First-principles data

- amorphous In-Ga-Zn oxide (In:Ga:Zn = 1:3:2), Ga atom (bonded to 5 O; 3.05 Å from the defect) at interstitial H (charge -1; as a hydroxyl; nearest metals Zn at 2.4 Å, In at 2.7 Å, In at 2.8 Å, Ga at 2.8 Å and Ga at 3.0 Å): HSE06 on r2SCAN geometries (remark: such values missed their lab check; a learned potential made the glass; it may ionize in a larger cell; metals trap two of the electrons, and in HSE06 such forms are almost never as stable as charge +1) ⁷¹Ga quadrupolar coupling constant C_Q 19.8 MHz
- (0001) face of beta-Si3N4 bearing 6.0 NH2 and 6.0 NH species per square nanometre, O atom (bonded to N and Si of the surface) of reacted atomic O (turned into H2NO (with NH2 from the slab, on Si)), coverage 0.67 per nm²: PBEsol ΔSCF on r2SCAN+rVV10 geometries (remark: not checked against measurements; other products may be lower) O 1s binding energy shift relative to O bonded to 2 H in gas-phase H2O -3.45 eV
- bare Ru(0001), C atom (in C2H5; bonded to 3 H and C) of reacted EtI (split into C2H5 (on Ru) and I (on Ru)), coverage 0.99 per nm²: PBEsol ΔSCF on r2SCAN+rVV10 geometries (remark: its lab check passed, but had no case like this; other products may be lower) C 1s binding energy (referenced to the Fermi level, calibrated to one measured line) 284.34 eV
- H-terminated Si0.5Ge0.5(100)-(2×1) (one H per dimer atom), reaction Ge-H* + SiMe3(NMe2) → Ge-SiMe3* + HNMe2 (SiMe3(NMe2) = (dimethylamino)trimethylsilane), 1.22 nm² cell: rev-vdW-DF2//r2SCAN+rVV10 (remark: not checked against measurements; one random arrangement of the alloy) E(adsorbed products) − E(separated reactants) -0.42 eV, overall reaction energy, separated reactants to separated products -0.12 eV, energy cost of desorbing the volatile by-product 0.30 eV
- protonolysis reaction IrF6 + HN(CH3)2 → Ir(N(CH3)2)F5 + HF in the gas phase: transition-state theory with Eckart tunneling on PBE0-D3(BJ)//ωB97X-D3(BJ) (remark: the same calculation in ωB97M-V missed its lab check on rates; needs a change of spin, so may be far slower; strong spin-orbit coupling is left out) log₁₀ of the high-pressure limiting rate coefficient in cm³ molecule⁻¹ s⁻¹ for the quartet channel at 100 °C -16.4, log₁₀ of the high-pressure limiting rate coefficient in cm³ molecule⁻¹ s⁻¹ for the quartet channel at 200 °C -15.5, log₁₀ of the high-pressure limiting rate coefficient in cm³ molecule⁻¹ s⁻¹ for the quartet channel at 300 °C -14.9, log₁₀ of the high-pressure limiting rate coefficient in cm³ molecule⁻¹ s⁻¹ for the quartet channel at 400 °C -14.5
- hafnon (HfSiO4), N_O-H_i associate, charge +1, spin 1/2, about C1 symmetry, nucleus: Si with 3 O at 1.60 to 1.61 Å and 1 N at 1.75 Å, 1.75 Å from the atom with the most spin: DD-PBE0 on HSE06 geometries (remark: this charge is never the stable one; the isotropic part lacks core polarization) A_iso(²⁹Si) 28.8 MHz, ²⁹Si anisotropic hyperfine parameter b (with A∥ = a + 2b) -0.32 MHz
- ion-pair dissociation of gaseous GaBr into Ga⁺ and Br⁻ by electron impact: CCSD(T)//ωB97X-D3(BJ) (remark: not checked against measurements) thermodynamic energy threshold E_thr at 0 K 6.83 eV
- amorphous HfO2 with 6.7 OH per nm², reaction Ru(tmm)(CO)3 → Ru(tmm)(CO)2* + CO (Ru(tmm)(CO)3 = tricarbonyl(trimethylenemethane)ruthenium) at a full inhibitor layer of butylphosphonic acid (bound by BuPO3H2 + OH* → PC4H10O3* + H2O; 3.3 per nm²), 1.19 nm² cell, gas at 10 Pa: transition-state theory on HSE06-D3(BJ)//r2SCAN+rVV10 (remark: not checked against measurements; a higher saddle may lie on the way; an unconfirmed saddle; an upper limit; assumes that the by-product leaves freely; one patch of a glass that a learned potential made; the final products' energy is unknown; with estimated vibrations) log10 of the net rate per site in s⁻¹ at 150 °C, ignoring competing reactions -34.4, log10 of the net rate per site in s⁻¹ at 250 °C, ignoring competing reactions -27.9, log10 of the net rate per site in s⁻¹ at 350 °C, ignoring competing reactions -23.5
- the gas-phase dissociative electron attachment e⁻ + SiH3CH2SiH2Me → CH3SiH2CH2SiH2 + H⁻, parent molecule: 1,3-disilabutane: ωB97M-V//ωB97X-D3(BJ) (remark: not checked against measurements) thermodynamic energy threshold E_thr at 0 K 3.16 eV
- gaseous InCl(NMe3), name: chloro(trimethylamine)indium: ωB97X-D3(BJ) energy of zero-point vibrations 3.365 eV
- gaseous Mo(NCMe)2, name: bis(acetonitrile)molybdenum: ωB97M-V//ωB97X-D3(BJ) (remark: not checked against measurements) vertical ionization energy 3.89 eV, adiabatic ionization potential 3.88 eV
- nearest-neighbor N_S–N_S pair on opposite sides of a free-standing 2H-WS2 monolayer: r2SCAN+rVV10 (remark: a lower bound, as the guest's own compounds aren't counted; not checked against measurements) ΔEf, neutral charge state, W-rich, N supplied by N2 gas 0.85 eV, ΔEf, neutral charge state, S-rich, N supplied by N2 gas 3.40 eV
- coordination of the HO2⁻ anion to [Al(HO2)2(H2O)4]⁺ in water to yield neutral [Al(HO2)3(H2O)3] and release one H2O, ligand, in any protonation state: peroxide: PBE0-D3(BJ)/SMD//B3LYP-D4 with no outer waters (remark: the same calculation in ωB97M-V/SMD missed its lab check; the method's mean absolute error on like measurements is 8.8 log units) log₁₀ K_bind (25 °C) 13.1
- the gas-phase dissociative ionization e⁻ + APTES → CH3CH2OSi(OCH2CH3)CH2CH2CH2NH2 + OEt⁺ (rearranged) + 2 e⁻, parent molecule: (3-aminopropyl)triethoxysilane: B2GP-PLYP-D3(BJ)//ωB97X-D3(BJ) (remark: not checked against measurements) thermodynamic energy threshold E_thr at 0 K 11.46 eV
- bare TiN(100) slab, inhibitor layer of ethanol (bound by EtOH → C2H5O* + ½ H2), 1.78 nm² cell: r2SCAN+rVV10 (remark: this method missed its lab check on layers' densities and losses) differential adsorption reaction energy per molecule, 0 → 0.6 molecules/nm² (negative = exothermic) -1.43 eV, differential adsorption reaction energy per molecule, 0.6 → 1.1 molecules/nm² (negative = exothermic) -1.52 eV, differential adsorption reaction energy per molecule, 1.1 → 2.2 molecules/nm² (negative = exothermic) -1.56 eV, differential adsorption reaction energy per molecule, 2.2 → 2.8 molecules/nm² (negative = exothermic) -1.54 eV, differential adsorption reaction energy per molecule, 2.8 → 3.9 molecules/nm² (negative = exothermic) -1.63 eV, differential adsorption reaction energy per molecule, 3.9 → 4.5 molecules/nm² (negative = exothermic) -1.61 eV
- α-quartz SiO2 (P3221, No. 154), Al_Si-Ge_Si associate, charge 0, spin 1/2, about C1 symmetry, nucleus: Al with 4 O at 1.69 to 1.84 Å, part of the defect, 1.84 Å from the atom with the most spin: r2SCAN on HSE06 geometries (remark: HSE06, which gave the structure, may spread the hole too far; the isotropic part lacks core polarization) ²⁷Al Fermi contact coupling A_iso -26.4 MHz, axial hyperfine coupling constant b of ²⁷Al with A∥ = a + 2b 0.39 MHz
- cyclic CH2CH2CH2CH2CH2CH2CH2CH2 adsorbed on the Cu(111) surface: RPBE//rev-vdW-DF2 (remark: the same calculation in rev-vdW-DF2 missed its lab check) chemisorption or physisorption energy (negative if bound) 0.41 eV, formation energy relative to CH4(g) and H2(g) 7.20 eV
- amorphous InGaZnO4 (a-InGaZnO4), O atom (bonded to 1 In, 1 Ga and 1 Zn; 3.20 Å from the defect) at an O vacancy holding one H (charge +1; as H on metal; the missing O was bonded to 2 Ga and 1 Zn; nearest metals Ga at 1.8 Å, Zn at 2.0 Å, Ga at 2.8 Å, Zn at 3.2 Å and In at 3.3 Å): HSE06 on r2SCAN geometries (remark: such values missed their lab check; a learned potential made the glass) ¹⁷O quadrupolar coupling constant C_Q 4.57 MHz
- HfCp(NMe2)3 adsorbed on bare monoclinic ZrO2(-111), coverage 0.75 per nm², intact: HSE06-D3//r2SCAN+rVV10 (remark: not checked against measurements) E_slab+ads − E_slab − E_ads,free -2.97 eV
- Al3Sc (Pm-3m), randomly placed Al vacancies, 12.0 per 100 lattice sites, or 16% of the Al sites, atoms at rest, averaged over directions: LDA + Kubo-Greenwood on PBEsol geometries (remark: not checked against measurements) residual (zero-temperature) resistivity 115 μΩ-cm, residual resistivity per unit defect concentration 9.6 μΩ cm per % of sites
- Al3Zr (Pm-3m), 0.2 at.% excess Al: r2SCAN + transition-state theory with r2SCAN vibrations (remark: this method missed its lab check on diffusion in compounds; a lower path may exist) Ea of the net-transport (non-tracer) diffusivity of Zr at 300 °C 3.38 eV, log10 D_Zr (cm²/s) at 100 °C, net transport, not tracer -46.4, log10 D_Zr (cm²/s) at 300 °C, net transport, not tracer -30.5, log10 D_Zr (cm²/s) at 400 °C, net transport, not tracer -26.1, diffusion prefactor D0 for net transport of zirconium, not tracer 0.2 cm²/s, Va of D_Zr (net-transport diffusivity, not tracer) 1.38 atomic volumes
- V_Si near the Si3N4/Si(001) interface, 5.5 Å into the Si from interface 2, at a site bonded to 4 Si: TASK (remark: one site in one model; the same calculation in HSE06 missed its lab check) U_eff = E(q+1) + E(q−1) − 2E(q) at q = -1 0.23 eV
- Rh(C2H4)2(acac) adsorbed on Rh(111) precovered with 15.9 Si per nm², 1.57 nm² cell, acac: acetylacetonate: r2SCAN+rVV10//rev-vdW-DF2 (remark: the same calculation in rev-vdW-DF2 missed its lab check on clean surfaces; it may split as it lands; the slab's lower magnetic state isn't used; it binds differently on the clean surface) adsorption energy difference from the bare surface (positive if weaker) 2.06 eV
- aqueous [SiO(OH)3]⁻, tetrahedral, singlet: B3LYP-D4/C-PCM with no outer waters O–H distance for the bond involving the most positive hydrogen atom 0.968 Å, zero-point vibrational energy 117.5 kJ/mol, coordination number of Si 4
- gas-phase dissociative electron attachment e⁻ + SiH2(nBu) → SiH(nBu) + H⁻: B2GP-PLYP-D3(BJ)//ωB97X-D3(BJ) (remark: not checked against measurements) thermodynamic energy threshold E_thr at 0 K 2.37 eV
- gaseous ZnEt(OSiMe3)⁺, doublet, cation of: ethyl(trimethylsiloxo)zinc: ωB97X-D3(BJ) distance between the central Zn atom and a coordinating C atom 1.928 Å, R_Zn–O 1.825 Å, C–Zn–O angle 179 degrees
- cleavage of the Ge–Si bond by aqueous F⁻ in the Ge(SiH3)(OH)2-SiH3 cluster model of SiGe, 1 further explicit water, etchant at 1 mol/L, associative path: ωB97M-V/SMD//B3LYP-D4 (remark: this method missed its lab check; with so few waters the separated reactants lie too high, so the etchant seems too reactive; ωB97M-V's barriers for Ge and SiGe are far above those from measured etch rates) ΔG‡ at 25 °C (maximum rise in G from the reactants or any prior minimum) 91.9 kJ/mol, log10 k (Eyring, per bond, k in s⁻¹, 25 °C, 1 M etchant) -3.3, common logarithm of the per-bond second-order rate constant k2 in L mol⁻¹ s⁻¹ (Eyring theory, 25 °C, infinite dilution) -2.4
- gas-phase dissociation ScCl2(NHMe) → ScCl2 + NHMe: ωB97M-V//ωB97X-D3(BJ) (remark: not checked against measurements; unsure, as CCSD(T) disagrees) BDE(0 K) 4.04 eV
- In in place of one Si atom 1.5 Å below the Si-terminated IrSi(011) surface, axes b < a < c: BEEF-vdW on rescaled rev-vdW-DF2 geometries (remark: the same calculation in rev-vdW-DF2 missed its lab check on pure metals; metastable, as the impurity lies lower away from the site) In-on-Si defect formation energy E_f (chemical potentials: gas-phase InH3 − 3/2 H2 for In, elemental solid for Si) 0.30 eV
- wurtzite CoO(0001) with 5.7 bridging OH per nm² (a model of cobalt's native oxide), reaction [C5H7O2]* + Ru(tmm)(CO)3 → [C5H7O2]Ru(tmm)(CO)2* + CO (Ru(tmm)(CO)3 = tricarbonyl(trimethylenemethane)ruthenium) at a full inhibitor layer of acetylacetone (enol) (bound by Hacac + OH* → C5H7O2* + H2O; 2.8 per nm²), 1.40 nm² cell, gas at 10 Pa: transition-state theory on r2SCAN+rVV10 (remark: not checked against measurements; from a constrained structure, not a true saddle; other bonds change too; with estimated vibrations) log10(A / s⁻¹) for the reaction from the adsorbed state at 250 °C 13.0, log10 of the first-order rate constant for reaction of the adsorbed species, in s⁻¹, at 250 °C -30.9
- Ru(OH)2 + OH dissociation channel of the isolated Ru(OH)3 molecule: CCSD(T)//ωB97X-D3(BJ) (remark: not checked against measurements) BDE(0 K) 3.02 eV
- amorphous Ta2O5 with 4.7 OH per nm², reaction SiMe3(NMe2) → SiMe3* + NMe2* (SiMe3(NMe2) = (dimethylamino)trimethylsilane), 1.27 nm² cell, gas at 10 Pa: transition-state theory on ωB97M-V//r2SCAN+rVV10 (remark: r2SCAN+rVV10 missed its lab check on sticking probabilities; one patch of a glass that a learned potential made; the product can fall back, so it assumes a further step that takes 1 s; the slab has a lower form; with estimated vibrations) log10 of the net rate per site in s⁻¹ at 150 °C, ignoring competing reactions 0.1, log10 of the net rate per site in s⁻¹ at 250 °C, ignoring competing reactions -2.2, log10 of the net rate per site in s⁻¹ at 350 °C, ignoring competing reactions -4.2, log10 of the net rate per site in s⁻¹ at 450 °C, ignoring competing reactions -5.6